DFT results

compound  symmetry  case  method  remark  result
Cs₂CoS₂F  P3̄m1  -  r²SCAN+rVV10  doubtful: a label or description may not fit the structure that was computed  average electron effective mass 1.02 m_0
disilicon carbide  P2/m  neutral interstitial C, 24-atom supercell  PBEsol  -  DOS within ~0.4 eV of E_F 0.156 states/eV per atom
Ba₂ScAsO₆  Fm3̄m  substitutional P impurity at the As site, on 1 of 4 sublattice sites  PET-OMat-S+D3(BJ) (machine-learned potential)  -  ΔE_sub -1.65 eV
Ba2H2Br3Cl  Pm  -  PBEsol  -  compression modulus 29 GPa
IrMnO₄  I4₁md  neutral Ir-on-Mn antisite defect, 24-atom supercell  PBEsol+DMFT  -  largest persistent d-electron local moment in the paramagnet 2.935 μB; highest instantaneous on-site magnetic moment of the d electrons 3.136 μB
BaLaNO  R3m  -  HISS  -  computed electronic band gap 2.30 eV
TaW₆Al  P4/mmm  substitutional Si impurity at the Al site, on 1 of 4 sublattice sites  MACE-MPA-0 (machine-learned potential)  -  ΔE_sub 0.15 eV
CuSnBiSe₃ (010) surface  P2₁/m  8.1 Å thick layer  HSE06  -  computed electronic band gap 1.19 eV
ScCu2Si  Cmcm  (001) surface, 6.3 Å film  WC  doubtful  vacuum work function 3.68 eV
YScNi2Zn  Imm2  (100) surface, 10.3 Å film  HSE06  -  computed electronic band gap 0.00 eV
RbCl₂F (010) surface  Cm  4.6 Å thick layer  LDA  -  E_vac − E_VBM 6.65 eV
PdCl2  -  neutral Pd vacancy in a sheet, 36-atom cell  r²SCAN  -  E_vac − E_VBM 6.77 eV
In3GaSb4  C2  neutral In vacancy (site 2 of 2), 24-atom cell  r²SCAN  -  DOS within ~0.4 eV of E_F 0.409 states/eV per atom
Na₂AgTlF₆  R3  substitutional In impurity at the Tl site, on 1 of 4 sublattice sites  WC  doubtful: it includes the strain energy of another functional's geometry  ΔE_sub -2.73 eV
RhCo4Al5  P4/mmm  Cu substituting for Rh, 1 in 4  r²SCAN  -  unit-cell edge length a 2.840 Å; c lattice constant 14.45 Å; mean dopant–neighbour distance over the 14 closest atoms 2.697 Å; relative change in volume per atom -0.180 %
ZnAl2Se4  P-42m  neutral Al interstitial, 56-atom cell, from the pure elements  LDA  doubtful: it includes the strain energy of another functional's geometry  defect formation energy 2.50 eV